Calculated properties

Calculations on a regular Si-O bond near the interface of SiO2 on the polar faces of GaN (1.3 Å into the amorphous SiO2 from interface 1, the Ga face, (0001), of GaN against SiO2, total charge 0, reaction: among the atoms of Si-O + H2, a step that breaks Ga-O and H-H and forms Ga-H and O-H) with RPBE (remark: one path at one site in one model; a more direct path may be much lower; not checked against measurements) yield a transition-state energy relative to the isolated neutral site and gas-phase H₂ of 2.76 eV. With r2SCAN+rVV10, we obtain for regular Ga-O bond near the a-HfO₂/a-InGa₃Zn₂O₈ interface (1.6 Å into the amorphous InGa3Zn2O8 from interface 2, total charge 0, reaction: among the atoms of Ga-O + H2, a step that breaks Ga-O, In-O, In-O, Hf-O, Hf-H and H-H and forms In-H, O-Hf and O-H) (remark: one path at one site in one model; a more direct path may be much lower; not checked against measurements) a transition-state energy relative to the isolated neutral site and gas-phase H₂ of 1.93 eV. With HISS, we obtain for an O vacancy near the interface of HfO2 on Si(001) (0.3 Å into the amorphous HfO2 from interface 1, the upper (001) face of Si against HfO2, total charge 0, reaction: among the atoms of the O vacancy + H2, a step that breaks Si-H, Si-H and O-Hf and forms Si-H and Si-H) (remark: one path at one site in one model; a more direct path may be much lower; not checked against measurements) a transition-state energy relative to the isolated neutral site and gas-phase H₂ of 1.49 eV. Calculations on oxygen vacancy near the a-HfO₂/a-SiO₂ interface (2.7 Å into the amorphous HfO2 from interface 1, total charge 0, reaction: the O vacancy + H2 → 2 H on its cations) with HSE (remark: one path at one site in one model; an end point may not be fully relaxed; more than one step, with one saddle converged; not checked against measurements) yield a transition-state energy relative to the isolated neutral site and gas-phase H₂ of 1.63 eV. Calculations on a regular Al-O bond near the interface of amorphous Al2O3 on amorphous InGaZnO4 (0.8 Å into the amorphous Al2O3 from interface 2, total charge 0, reaction: Al-O + H2 → Al-H + H-O) with r²SCAN (remark: one path at one site in one model; a doubtful saddle; no saddle lies above both ends; not checked against measurements) yield a transition-state energy relative to the isolated neutral site and gas-phase H₂ of 1.25 eV. Calculations on a regular Si-O bond near the interface of SiO2 on Si(001) (0.7 Å into the amorphous SiO2 from interface 1, total charge 0, reaction: among the atoms of Si-O + H2, a step that breaks H-H and forms Si-H and O-H) with r²SCAN (remark: one path at one site in one model; a more direct path may be much lower; not checked against measurements) yield a transition-state energy relative to the isolated neutral site and gas-phase H₂ of 2.56 eV. With RPBE, we obtain for oxygen vacancy near the a-HfO₂/a-InGaZn₄O₇ interface (0.2 Å into the amorphous HfO2 from interface 1, total charge 0, reaction: the O vacancy + H2 → 2 H on its cations) (remark: one path at one site in one model; more than one step, with one saddle converged; not checked against measurements) a transition-state energy relative to the isolated neutral site and gas-phase H₂ of 1.26 eV. With r²SCAN, we obtain for oxygen vacancy near the a-HfO₂/a-InGaZnO₄ interface (0.7 Å into the amorphous HfO2 from interface 2, total charge 0, reaction: the O vacancy + H2 → 2 H on its cations) (remark: one path at one site in one model; a lower spin state wasn't relaxed; not checked against measurements) a transition-state energy relative to the isolated neutral site and gas-phase H₂ of 0.81 eV. Calculations on O-vacancy defect near the interface of an amorphous SiO₂ film on amorphous InGaZnO₄ (model #2) (6.4 Å into the amorphous InGaZnO4 from interface 2, total charge 0, reaction: the O vacancy + H2 → 2 H on its cations) with r2SCAN+rVV10 (remark: one path at one site in one model; not checked against measurements) yield a transition-state energy relative to the isolated neutral site and gas-phase H₂ of 1.56 eV and an EFS − E(site⁰) − E(H₂, gas) of 0.35 eV. With HSE, we obtain for a regular Al-O bond near the interface of amorphous HfO2 on amorphous Al2O3 (0.3 Å into the amorphous Al2O3 from interface 2, total charge 0, reaction: among the atoms of Al-O + H2, a step that breaks H-H and forms Hf-H, Hf-H and O-H) (remark: one path at one site in one model; a more direct path may be much lower; not checked against measurements) a transition-state energy relative to the isolated neutral site and gas-phase H₂ of 2.02 eV.